First-principles data

cesium tribromocuprate(II) [#20], (001)-oriented surface, terminated by Br over Cu, from the bulk band edges | HSE06 | electron affinity: 5.92 eV
monoclinic hafnium(IV) oxide, Hf vacancy | r²SCAN with HSE06 band edges (remark: further charges may be stable) | PL band width W(300 K) for electron capture by the -3 state: 0.72 eV
cubic calcium difluoride, defect pair of an Y-on-Ca substitution and an Y-on-Ca substitution | HSE06 (remark: the host may rearrange around Y_Ca–Y_Ca(-2); the host may rearrange around Y_Ca(-1)) | binding energy E_b (positive = bound) for E_F at the CBM: 0.45 eV
Pb4Bi2S7 [#166] | r²SCAN+rVV10 | energy cost of exfoliation per unit area (ΔE_exf): 17.7 meV/Å^2 | energy cost per atom of exfoliating a layer: 20 meV per atom | monolayer ionization energy: 6.03 eV | monolayer EA: 5.19 eV